- Ru3Rh (Pmmn, orthorhombic), (010) facet, thickness t = 8.6 Å: PBE average DOS within approximately ±0.2 eV of the Fermi level 1.334 states/eV per atom
- TaS2 (R-3m, rhombohedral), 2D slab, thickness of 2 layers: rev-vdW-DF2 average DOS within approximately ±0.2 eV of the Fermi level 0.486 states/eV per atom
- fluorite-type LuH2 (Fm-3m, cubic), (111) facet, thickness t = 11.6 Å: revPBE average DOS within approximately ±0.2 eV of the Fermi level 0.206 states/eV per atom
- TiPdGe (P-62m, hexagonal), (10-10) facet, thickness t = 13.2 Å: r2SCAN average DOS within approximately ±0.2 eV of the Fermi level 0.434 states/eV per atom
- PtNiSi2, slab cut parallel to the (010) plane, about 11 Å thick, orientation given in the ordered crystal's axes, with aluminum in place of the outermost silicon: PBEsol average DOS within approximately ±0.2 eV of the Fermi level 0.439 states/eV per atom
- Ta2AsP (Imm2, orthorhombic): PBEsol average DOS within approximately ±0.2 eV of the Fermi level 0.134 states/eV per atom
- Mn3Sn (P63/mmc), (0001) surface, 8.6 Å film: LDA average DOS within approximately ±0.2 eV of the Fermi level 1.257 states/eV per atom, spin polarization P close to the Fermi level -7.85 %, largest local spin magnetic moment μ_spin 2.931 μ_B
- ZrTiN2 (P4/mmm, tetragonal), (110) facet, thickness t = 11.1 Å: PBE average DOS within approximately ±0.2 eV of the Fermi level 0.423 states/eV per atom
- NbTi (Cmmm), (100) surface, 6.4 Å film: LDA average DOS within approximately ±0.2 eV of the Fermi level 1.335 states/eV per atom
- In2SbBi (P21/m, monoclinic): LDA average DOS within approximately ±0.2 eV of the Fermi level 0.273 states/eV per atom
- Co, slab cut parallel to the (110) plane, thickness ~8 Å, Ir replacing the outermost Co atoms: PBE+rVV10L average DOS within approximately ±0.2 eV of the Fermi level 1.422 states/eV per atom, spin polarization P close to the Fermi level -34.62 %, largest local spin magnetic moment μ_spin 1.731 μ_B
- Ni2GeSi (Pmc21), (010) surface, 11.3 Å film: PBE average DOS within approximately ±0.2 eV of the Fermi level 0.516 states/eV per atom
- Heusler Ni2MnSn (Fm-3m, cubic), (110) facet, thickness t = 4.2 Å: PBEsol average DOS within approximately ±0.2 eV of the Fermi level 0.795 states/eV per atom, spin polarization P close to the Fermi level -18.61 %, largest local spin magnetic moment μ_spin 3.577 μ_B
- CaBi2 (Cmcm, orthorhombic), (001) facet, thickness t = 4.5 Å: LDA average DOS within approximately ±0.2 eV of the Fermi level 0.895 states/eV per atom
- NbC (F-43m, cubic), (110) facet, thickness t = 10.2 Å: PBEsol average DOS within approximately ±0.2 eV of the Fermi level 0.482 states/eV per atom
- Ta2O5, slab cut parallel to the (010) plane, thickness ~13 Å, S replacing the outermost O atoms: PBEsol average DOS within approximately ±0.2 eV of the Fermi level 0.286 states/eV per atom